{"compound": "single Sb-for-Ru substitution in the uppermost atomic plane of Ru(0001)", "method": "rev-vdW-DF2", "vertical position of Sb above the clean surface's outermost atoms [Å]": 0.46, "off-center displacement of Sb [Å]": 0.46, "Sb–Ru nearest-neighbour distance [Å]": 2.83, "net Bader charge of Sb [e]": 0.14, "maximum relaxation distance of any host atom [Å]": 0.09}